First-principles data

According to r²SCAN with HSE06 band edges + a polaron self-interaction correction, a Se dopant on an O site in cubic dysprosium sesquioxide (at the chemical-potential limit giving the lowest formation energy, Δμ(Se) = 0 eV, Δμ(O) = -2.11 eV (elemental references)) (remark: the guest's 4f shell is frozen; not checked against measurements) has a formation energy with Fermi level at valence band top (charge +1) of 0.80 eV.
At the r²SCAN with HSE06 band edges level, a Pt dopant on an Al site in Ga3AlP4 [P-43m, No. 215] (ordered alloy, at the chemical-potential limit that minimizes the defect formation energy, μ_Pt = -1.29 eV and μ_Al = -0.95 eV referenced to the elements) (remark: the defect may not keep this charge in a larger cell; not checked against measurements) shows a formation energy with Fermi level at valence band top (charge +3) of 2.41 eV.